CoFeCuGe2 (P2/c, no. 13), Au replacing Cu, 1 in every 6 substituted
functional: HSE
density of states within about 0.4 eV of the Fermi level: 0.291 states/eV per atom

TlScGeBr6 (P312, no. 149)
functional: SevenNet-l3i5 (machine-learned potential)
bulk modulus: 13 GPa

TiZn6 (R-3m), (0001) surface, 13.8 Å film
functional: r²SCAN+rVV10
work function: 4.0 eV

PtAuAg2 (C2/m)
functional: r²SCAN
shortest distance between two atoms: 2.824 Å